With r2SCAN meta-GGA, we obtain for Sr4Ag2N (space group I4/mmm, tetragonal) an elastic constant (C11) of 65.9 GPa, an elastic constant (C12) of 13.2 GPa, an elastic constant (C13) of 21.4 GPa, an elastic constant (C33) of 54.2 GPa, an elastic constant (C44) of 10.5 GPa and an elastic constant (C66) of 18.5 GPa.

With r2SCAN meta-GGA, we obtain for La7Pt5 (space group C2/m, monoclinic) a colour CIELAB (L*) of 78, a colour CIELAB (a*) of -4, a colour CIELAB (b*) of 26 and a colour CIELAB (C*) of 26.

With r2SCAN meta-GGA, we obtain for MnNi4Sn (space group C2/m, monoclinic) a volume of 12.5 Å³/atom.

Calculations on ZrTi3C2S2 (space group P3m1) with r2SCAN meta-GGA yield an interband ε2 (3 eV) of 9.4 and an interband ε2 (5 eV) of 12.

Calculations on BaLa3Mn4O10 (space group Cc) with r²SCAN+U shifted to the HSE06 gap yield a calculated onset above band gap of 0.14 eV, an onset of direct absorption at 10 per μm of 1.75 eV, a direct absorption at 589 nm of 16 per μm and an efficiency of an ideal solar cell 0.5 μm thick by direct absorption of 25.7 %.

Calculations on Mg6IrBi2 (space group Immm, orthorhombic) with r²SCAN+rVV10 yield a plasma frequency of 3.04 eV, a rms Fermi velocity of 5.34 ×10⁵ m/s, a resistivity times mean free path of 31.4 ×10⁻¹⁶ Ω m², a lowest plasma frequency of 2.73 eV, a highest plasma frequency of 3.27 eV and a resistivity times mean free path along best axis of 27.9 ×10⁻¹⁶ Ω m².

With r2SCAN meta-GGA, we obtain for La2YMgCo (space group P4/mmm, tetragonal) a states at the Fermi level of 1.40 per eV per atom.

Calculations on Cs2MgBr4 (space group P21/m, monoclinic) with r²SCAN+rVV10 shifted to the HSE06 gap yield a refractive index at 589 nm (along b) of 1.70, a refractive index at 589 nm (nearly perpendicular to the bc plane) of 1.71 and a refractive index at 589 nm (at 5° from c) of 1.71.

With HSE06 hybrid DFT, we obtain for Mg2Hg2OF6 (space group Fd-3m) a calculated band gap of 2.87 eV.

Calculations on Li3CeNp2Se6 (space group C2/m, monoclinic) with r2SCAN meta-GGA yield a hole mass (at 3° from a) of 44 m_e.

Calculations on Na2CaPuSe4 (space group P2/m) with r²SCAN+rVV10 yield a nearest neighbours (Pu–Se) of 2.79 Å, a nearest neighbours (Ca–Se) of 2.92 Å and a nearest neighbours (Na–Se) of 2.95 Å.

With r2SCAN meta-GGA, we obtain for ScMgCu4Zn2 (space group P4/mmm, tetragonal) a unscreened plasma energy of free electrons of 5.96 eV, a lowest plasmon of 13.22 eV, a plasmonic quality −ε1/ε2 at 633 nm of 0.89, a sunlight absorbed by an opaque piece of 31 %, a daylight through a 10 nm film of 35 % and a width of hyperbolic range of 0.00 eV.

Calculations on ScNi4Sn (space group F-43m, cubic) with r2SCAN meta-GGA yield a shear modulus of 65.9 GPa, a Young's modulus of 175 GPa, a Poisson ratio of 0.33, a density of 8.28 g/cm³, a hydrostatic bulk modulus of 167 GPa and a universal anisotropy index of 0.35.

With r2SCAN meta-GGA, we obtain for Sr3ScZn4 (space group P4/mmm, tetragonal) (remark: metallic, and in good metals electrons carry most of the heat) a bulk over shear modulus of 1.57, a longitudinal sound speed of 3.84 km/s, a transverse sound speed of 2.25 km/s, a mean sound speed of 2.50 km/s, a Debye temperature of 251 K and a minimum lattice thermal conductivity of 0.53 W/(m K).

With r2SCAN meta-GGA, we obtain for RhInSn3 (space group C2/m, monoclinic) a nearest neighbours (Rh–Sn) of 2.68 Å and a nearest neighbours (Rh–In) of 2.72 Å.

With r2SCAN meta-GGA, we obtain for ScPdGa (space group P63/mmc) an absorption of a small sphere in water (400 to 700 nm) of 18 μm²/μm³ and an absorption of a small sphere in water (700 to 1350 nm) of 7.8 μm²/μm³.